Simulation summary

Crystal  Symmetry  System  Theory  Remark  Result
(010)-oriented Ga3AlAs2P2 surface  No. 8  5.9 Å film  r²SCAN+D3(BJ)-ATM  -  surface energy γ 1.0 J/m^2
Ca2SeTe  No. 166  -  DFT (LDA)  -  volume 27 A^3/atom
(11-20)-oriented In3GaN4 surface  No. 160  3.4 Å film  hybrid DFT (HSE06)  -  calculated bandgap 2.2 eV
ZnCd2Ga2GeO8  No. 8  -  DFT-PBE  -  ρ_calc 6.122 g/cm^3; average nearest-neighbour interatomic distance 1.982 Å; lattice parameter a 17.79 Å; lattice constant b 3.281 Å; c-axis length 5.896 Å; lattice parameter β (conventional cell) 96.56 deg
(100)-oriented TiNiSi2 surface  No. 31  5.7 Å film  DFT (LDA)  -  density of states within about 0.2 eV of the Fermi energy 0.707 states/eV per atom
Cu2HfZr3  Cm  -  DFT-PBEsol  -  E_f -0.1 eV atom⁻¹
(001)-oriented Ir2SbAsS2 surface  No. 4  11.8 Å film  HSE06@PBE  -  calculated lowest direct bandgap 1.027 eV
(001)-oriented beta-PtI2 surface  -  10.0 Å film  DFT (LDA)  -  conduction band minimum below the vacuum level 5.2 eV
In5As3Sb2  No. 8  -  DFT-PBEsol  -  average distance from In to its 4 nearest neighbors 2.712 Å
Na2Ag4NbBiTe8  No. 38  -  optB86b-vdW  doubtful: it includes the strain energy of another functional's geometry  E_f -0.1 eV atom⁻¹
YIn2GaN4  No. 8  -  DFT-PBE  -  E_f -0.3 eV atom⁻¹
BaPbCaWO6  No. 82  -  DFT (r2SCAN)  -  ρ_calc 7.631 g/cm^3; average nearest-neighbour interatomic distance 2.115 Å; lattice parameter a 5.852 Å; c-axis length 8.444 Å; average distance from Ba to its 12 nearest neighbors 2.966 Å; average distance from Pb to its 12 nearest neighbors 2.958 Å